Computed values

Ge-substituted Pbca ZrO2 (antipolar orthorhombic), Ge/(all cations) = 6.25%, +2% biaxial strain relative to the polar phase's (111) plane, lowest-energy orientation for this phase, one Zr30Ge2O64 SQS cell by r2SCAN+rVV10 -> Q_Bader(Ge), mean 2.47 e, Q_Bader(Zr), mean 2.69 e, Q_Bader(O), mean -1.34 e
monoclinic P21/c Hf0.5Zr0.5O2 doped with 6.25% Ge on the cation sites, -3% biaxial strain relative to the polar phase's (001) plane, lowest-energy orientation for this phase, one Hf15Zr15Ge2O64 SQS cell by r2SCAN+rVV10 -> Q_Bader(Ge), mean 2.54 e, Q_Bader(Hf), mean 2.71 e, Q_Bader(Zr), mean 2.67 e, Q_Bader(O), mean -1.34 e